According to DFT-r2SCAN, a (113)-oriented MgHfPt5 surface (P4/mmm) has a surface energy of 1.5 J/m2.
At the DD-RSH-CAM with spin-orbit coupling level, zinc aluminate spinel (Fd-3m) shows a theoretical band gap of 8.0 eV.
According to DFT-r2SCAN, La2Pt2O5 (P42/m) has a density of 9.73 g/cm³, an energy above competing phases of -31 meV/atom and a cohesive energy of 6.09 eV/atom.
According to DFT-r2SCAN, IrCu (R-3m) has a shear modulus of 107 GPa and a Young's modulus of 281 GPa.
At the DFT-r2SCAN level, TbIr2Si2 (P4/nmm) (remark: 4f moments left out) shows a net moment of 0.0 μB/atom.
According to DFT-HSE06, NaLiSc2Te4 (P-3m1) has a theoretical band gap of 1.3 eV.
According to DFT-r2SCAN, LuTi4C2O4 (P2/m) has a density of 6.14 g/cm³, an energy above competing phases of 50 meV/atom, a cohesive energy of 6.98 eV/atom and a states at Fermi level of 0.31 per eV per atom.
At the DFT-r2SCAN level, Mn3FeCo4Sb2 (I4/mmm) shows a density of 7.93 g/cm³, an energy above competing phases of 18 meV/atom, a cohesive energy of 4.02 eV/atom and a states at Fermi level of 0.30 per eV per atom.